Computed values

According to r²SCAN, Cd substituting for Sn in Y5Ga2Sn [Fmmm] (1 in 4) has a density of states within about 0.4 eV of the Fermi energy of 0.909 states/eV per atom. According to r²SCAN, substitutional Mo on the W site in Nb₄W₂RuCu [No. 166] (site fraction 1/8) has a substitution energy E_sub of -0.28 eV. According to EAM (force field), the (010) face of Ag₂CuAl₂ [No. 44] (5.6 Å thick film) has a specific surface energy of 1.12 J/m2. At the HSE12s level, the (100) face of Al₂MoO₆ [No. 136] (9.0 Å thick film) shows a calculated lowest direct bandgap of 2.088 eV.